[HSE06, on the structure from r2SCAN+rVV10, of the electrons alone, at long wavelengths] NiBSe3 [C2/m]: birefringence in HSE06 = 1.580, refractive index in HSE06 = 3.973
[r2SCAN meta-GGA] Zr2Fe3Ge [P63/mmc], (11-20) surface: surface energy = 2.15 J/m2